an isolated Au adatom at the A-type step (square microfacet) of Pt(111) was studied in r²SCAN+rVV10 (remark: this method missed its lab check on barriers; the slab's magnetism may be an artefact), where its hopping barrier on the upper terrace equals 0.184 eV, its hopping barrier along the step's foot equals 0.508 eV, its barrier for descending the step by a hop, from its upper edge equals 0.155 eV, its Ehrlich-Schwoebel barrier by a hop (descent saddle less terrace saddle) equals -0.197 eV, its barrier for descending the step by exchange, from its upper edge equals 0.647 eV and its Ehrlich-Schwoebel barrier by exchange (descent saddle less terrace saddle) equals 0.295 eV.